DFT results

RPBE//r²SCAN+rVV10 gives the reaction C5H7N2* + H2 → IMe + H* at a full inhibitor layer of 1,3-dimethylimidazol-2-ylidene (bound by IMe → C5H7N2* + ½ H2; 3.4 per nm²) on clean TiN(100) surface (in-plane cell area 1.78 nm²) (remark: r2SCAN+rVV10 missed its lab check on layers' densities and losses) a reaction energy (from the separated reactants to the adsorbed products) of 0.35 eV, a reaction energy (from the separated reactants to the separated products) of -0.53 eV and a desorption energy of the gaseous product of -0.88 eV.

transition-state theory on ωB97M-V//r²SCAN+rVV10 gives the reaction O-H* + ZrCl4 → O-ZrCl3* + HCl at a full inhibitor layer of (dimethylamino)trimethylsilane (bound by SiMe3(NMe2) + H* → SiC3H9* + C2H7N; 2.5 per nm²), less one molecule per cell, on amorphous HfO2 with 6.7 OH/nm² (at a gas pressure of 10 Pa, in a 1.19 nm² simulation cell) (remark: not checked against measurements; one patch of a glass that a learned potential made; with estimated vibrations) a log10 of the net rate per site in s⁻¹, ignoring competing reactions (150 °C) of 0.7, a log10 of the net rate per site in s⁻¹, ignoring competing reactions (250 °C) of 3.0 and a log10 of the net rate per site in s⁻¹, ignoring competing reactions (350 °C) of 4.0.